First-principles data

We ran HSE06 on r2SCAN geometries on an O atom (bonded to 3 In and 1 Zn; 2.59 Å from the defect) at an O vacancy holding two H (charge +2; as one H on metal and a hydroxyl; the missing O was bonded to 4 In; nearest metals In at 2.3 Å, In at 2.3 Å, In at 2.3 Å, In at 2.6 Å and Ga at 3.6 Å) in low-density amorphous InGaZnO4 (5.53 g/cm³) (remark: such values missed their lab check; a learned potential made the glass) and found that its ¹⁷O quadrupole coupling constant (C_Q) is -2.38 MHz.